compound  system  method  remark  initial-state contribution to the In 1s binding energy shift from the average over In atoms in the defect-free film [eV]  In 1s binding energy shift in the initial-state approximation, relative to the same atom without the defect [eV]
non-crystalline InGaZnO4  In atom (bonded to 5 O; 3.44 Å from the defect) at interstitial H (charge -1; as H on metal; nearest metals Zn at 1.6 Å, Ga at 1.8 Å, Ga at 2.7 Å, In at 3.1 Å and Ga at 3.3 Å)  DFT-r2SCAN  not checked against measurements; a learned potential made the glass; usually not the lowest form at this charge; without the cell's charged background, about 0.2 eV higher per unit of positive charge; with the core hole its sign may differ  -0.07  -0.03